Simulation summary

La2Ti2SiO9 in C2/m, No. 12, Ce_La defect (19-fold site), 1 of 4 replaced; DFT-HSE06 (remark: doubtful: it includes the strain energy of another functional's geometry); substitution energy E_sub -0.44 eV
SbAsS3 in Pnma, No. 62, Se_S defect (2-fold site), 1 of 24 replaced; HSE06+D3(BJ); substitution energy E_sub 0.19 eV